Calculated properties

- Sr2InO3Cl (P-42_1m, #113): r²SCAN+rVV10 formation energy from the elements -2.65 eV atom⁻¹
- Cu3Hg3Be3Al2BTe12 (I-4, #82): DFT-r2SCAN mass per unit volume 6.20 g/cm³, ΔE vs. competing phases 84 meV/atom, atomization energy per atom 2.94 eV atom⁻¹
- Mg3Al2N4 (C2/c, #15): DFT-HSE06 formation energy from the elements -1.01 eV atom⁻¹
- CsMg4SbTe3 (P2_1, #4): optB86b-vdW formation energy from the elements -0.80 eV atom⁻¹